{"compound": "outward diffusion of B at the Al-terminated RuAl(100) surface", "system": "1.4 B atoms/nm², from its most stable site 2.15 to 4.3 Å deep to that up to 2.15 Å deep", "method": "r2SCAN+rVV10 + harmonic transition-state theory on rescaled rev-vdW-DF2 geometries and vibrations", "remark": "not checked against measurements", "log₁₀(k/s⁻¹) at 200 °C": 0.7, "log₁₀(k/s⁻¹) at 300 °C": 2.9, "log₁₀(k/s⁻¹) at 400 °C": 4.4}
{"compound": "pristine surface of amorphous InGaZnO4", "system": "C atom (bonded to H and 2 O) of intact adsorbed HCOOH, surface concentration Γ = 0.86 nm⁻²", "method": "r2SCAN ΔSCF on r2SCAN+rVV10 geometries", "remark": "not checked against measurements; one small patch, and a learned potential made the glass; at best metastable, as a reacted form is lower", "initial-state part of the C 1s shift (relative to C bonded to H and 2 O in gaseous HCOOH) [eV]": 1.53}